Simulation summary

selenium–tantalum neutral-atom pair in isolation, lowest electronic state found, head-on collision, vs. center-of-mass energy by scalar-relativistic r2SCAN (remark: not checked against measurements) → distance of closest approach r0 at E = 1000 eV 0.671 angstrom, distance of closest approach r0 at E = 3000 eV 0.4964 angstrom
ScCuSi in Pnma, r2SCAN structure, axes b < a < c by HSE06 + Boltzmann transport with a constant mean free path (remark: the same calculation in r2SCAN missed its lab check) → Hall carrier concentration nH at 295 K (from the magnitude of the mean RH) 0.704 ×10²² cm⁻³, Hall-effect mobility at 295 K per nm of carrier mean free path 1.96 cm2/V·s
gaseous GaI2, name: gallium diiodide by CCSD(T)//ωB97X-D3(BJ) (remark: not checked against measurements; probably a little low, as the bonds to iodine come out too short) → vertical EA 2.47 eV, anion vertical detachment energy 3.50 eV
cation-deficient wurtzite Al0.75Sc0.25N with 2.08% of cation sites vacant to compensate Si on 6.25% of cation sites, (0001) film, equibiaxial strain -2%, one SQS realization (Al32Sc12Si3N48), single polarization domain by LDA (remark: not checked against measurements) → piezoelectric stress coefficient e33 1.86 C m⁻², piezoelectric stress coefficient e31 -0.71 C m⁻², piezoelectric stress coefficient e15 -0.47 C m⁻², piezoelectric modulus e31,f of a laterally clamped film -1.58 C m⁻²
amorphous indium-zinc oxide (5:1 In:Zn), O atom (bonded to 3 In and 1 Zn; 3.66 Å from the defect) at interstitial H (charge +1; as a hydroxyl; nearest metals In at 2.5 Å, In at 2.6 Å, In at 2.7 Å, In at 2.9 Å and In at 3.0 Å) by LAK on r2SCAN geometries (remark: such values missed their lab check; a learned potential made the glass) → ¹⁷O quadrupolar coupling constant C_Q 3.13 MHz
aluminium arsenide, W dopant on an Al site, defect density 1e20 cm-3, +1 charge state, 2 unpaired spins, electron-phonon scattering not included by HSE06 (partly with r2SCAN force constants) + T-matrix and Boltzmann transport (remark: the same calculation in r2SCAN missed its lab check on dopants that give free carriers; the defect's scattering is probably a little low; leaves out scattering by the defect's spin or reorientation) → phonon heat conductivity at a temperature of 200 K 39.4 W/m·K, phonon heat conductivity at a temperature of 400 K 24.7 W/m·K, phonon heat conductivity at a temperature of 600 K 18.4 W/m·K
scission of surface-bound AlH(CH3)2 into surface-bound AlH(CH3) and CH3 on the Al/Ni termination of NiAl(110) by rev-vdW-DF2 → aluminum-carbon distance in the activated complex (bond being broken) 2.99 angstrom, magnitude of the imaginary frequency at the transition state in the rigid-slab approximation 76 cm^-1, net charge on the adsorbate at the saddle point (Bader partitioning) -0.01 e, ZPE difference between transition state and initial state -0.01 eV
β-gallium sesquioxide, As dopant on an O site, O site surrounded by 3 Ga atoms averaging 1.91 Å away, m_tot(q = +2) = 1 μB, m_tot(q = +1) = 0 μB, q = +1 not in its ground-state configuration by HISS (remark: one charge is never the lowest (negative U); such values missed their lab check) → vertical photoluminescence energy for electron capture at charge +2 1.38 eV, E_abs for electron photoemission to the conduction band from q = +1 (vertical) 3.81 eV
layered hexagonal polymorph of AlN with its layers kept planar, in-plane cell vectors of the wurtzite phase's (0001) plane scaled by -3% biaxial strain by r²SCAN (remark: not checked against measurements) → total energy relative to the wurtzite-structure film 707.1 meV per formula unit
gas-phase reaction AlMe3 + H2O → AlMe2(OH) + CH4 by transition-state theory on r2SCAN-D4//PBE0-D3(BJ) (remark: not checked against measurements; the reactants first form a complex; the barrier from the reactants' complex may be much higher) → log10(k′/s⁻¹), with k′ the pseudo-first-order rate constant at 100 Pa co-reactant and 200 °C 5.7, log10(k′/s⁻¹), with k′ the pseudo-first-order rate constant at 100 Pa co-reactant and 300 °C 5.2, log10(k′/s⁻¹), with k′ the pseudo-first-order rate constant at 100 Pa co-reactant and 400 °C 4.9
gas-phase reaction [MoCp(CO)3]2 → 2 MoCp(CO)3 by a collision-limit estimate on ωB97M-V//PBE0-D3(BJ) (remark: not checked against measurements) → upper bound on log10(k∞/s⁻¹) at 200 °C 4.7, upper bound on log10(k∞/s⁻¹) at 300 °C 7.7, upper bound on log10(k∞/s⁻¹) at 400 °C 9.7
adlayer of iPr-dad on Co/Si-terminated CoSi2(110), 1.62 nm² cell, iPr-dad: 1,4-diisopropyl-1,4-diazabutadiene by rev-vdW-DF2 → eΦ at an adsorbate coverage of 2.5 per nm² 2.75 eV, average Bader charge per adsorbate at a coverage of 2.5 nm⁻² -2.16 e
the gas-phase dissociation C2F5I⁺ → CF2I + CF3⁺, parent molecule: pentafluoroiodoethane by ωB97M-V//ωB97X-D3(BJ) (remark: not checked against measurements) → dissociation energy D_0 2.72 eV
Se-substitutional Pd in freestanding ML 2H-WSe2 by rev-vdW-DF2 (remark: such values missed their lab check) → acceptor ionization energy (0/−1) 1.70 eV, (0/−1) CTL below the CBM -0.10 eV, (0/-1) charge transition level relative to the vacuum level -3.61 eV
elementary step CHCCHCHCCH* + O* → CHCCHCHCC* + OH* on Mo(111) by r2SCAN+rVV10//rev-vdW-DF2 (remark: not checked against measurements) → ΔrE for separately adsorbed species 0.33 eV
hydrogenated amorphous silicon (a-Si:H) containing 10% hydrogen (H12Si108 supercell), one H2O molecule by transition-state theory on r2SCAN on r2SCAN+rVV10 geometries (remark: not checked against measurements; a learned potential made the glass; for the intact gas, which may also react with the glass; uncertain by an order of magnitude or more; a real film may be far more permeable; in some cells the gas is partly an ion, which semilocal DFT favours, or a lower path may be missing, or what the saddle joins is unconfirmed, or one of the path's saddles is unconfirmed, so the barrier may be too low) → log10 of the permeation coefficient in mol/(m·s·Pa) (low-pressure limit, 200 °C, median of 5 cells) -45.9, log10 of the permeation coefficient in mol/(m·s·Pa) (low-pressure limit, 400 °C, median of 5 cells) -36.9